Computed values

[PBEsol on HSE06 geometries] boron nitride in F-43m, (V_N + Si_B) complex, charge +1, spin 1/2, about Cs symmetry, nucleus: B with 4 N at 1.54 to 1.57 Å, 2.54 Å from the atom with the most spin, mean of 2 alike: ¹¹B isotropic HFCC = 5.47 MHz, axial part b of the boron-11 hyperfine tensor (where A∥ = a + 2b) = 0.82 MHz, ¹¹B quadrupolar coupling constant CQ = -0.26 MHz, integrated spin magnetization in the atom's Voronoi volume = 0.005 electrons